Computed values

| compound | space group | system | theory | remark | result | measured |
|---|---|---|---|---|---|---|
| C14H9N2Cl | #4 | - | r²SCAN+D4 | - | density 1.50 g/cm³; energy above competing phases 262 meV/atom | - |
| DyMgSn | #139 | - | r²SCAN+rVV10 | - | volume 25.1 Å³ per atom | - |
| hexagonal Ni2Si | - | - | the RPA on the bulk modulus (on r²SCAN's orbitals) | - | bulk modulus by the RPA 208 GPa | Ni2Si (orthorhombic Pbnm, Pnma): bulk modulus 147 GPa (x-ray diffraction) |
| Fe3C-type Pd3Si | - | - | DFT-r2SCAN | - | volume 14.5 Å³ per atom | - |
| MgGa2SnN4 | #7 | - | an optimally tuned hybrid (PBE-based) | - | tuned share of exact exchange at short range 21.5 %; spread of the Wannier function that it's tuned on 1.58 Å² | - |
| Te4O9 | #148 | - | DFT-r2SCAN | - | density 5.75 g/cm³; energy above competing phases -5 meV/atom; cohesive energy 3.70 eV/atom | density 5.9 g/cm³ (single crystal) |
| MnPd5 | P-62m | double counting: fixed, kelvin: 600 | r²SCAN+DMFT at 600 K with a fixed double counting | - | magnetic ions' share of the states at the poorer edge of the gap by DMFT, taken as 0 if there is no gap or a wide band sets it 0.00 % | - |
| Cu2V2O7 | #43 | - | DFT-HSE06 | - | energy of formation -1.81 eV per atom | - |
| Sc3Ni3Al | #63 | - | the RPA on a reaction (on r²SCAN's orbitals) | - | energy given off on taking up H2 by the RPA 1.91 eV per molecule | - |
| TiIrGe | #46 | - | DFT-r2SCAN | the magnetic order is undecided | net moment 0.17 μB per atom | - |
| V3S | #121 | - | DFT-r2SCAN | - | net moment 0.00 μB per atom | - |
| Ag2MgGeO4 | I-4 | - | DFT-HSE06 | - | calculated band gap 1.98 eV | - |
| Ti2Si2O7 | #12 | (31-1) slab | DFT-r2SCAN | - | surface energy 1.27 J/m² | - |
| Ca3Al2O6 | #139 | (001) slab | DFT-r2SCAN | - | surface energy 1.01 J/m² | - |
| Pd5InAs | #123 | - | r²SCAN+rVV10 | - | shear modulus 62 GPa; Young's modulus 166 GPa | - |
| La2SiO2 | #139 | - | DFT-r2SCAN | - | net moment 0.00 μB per atom | - |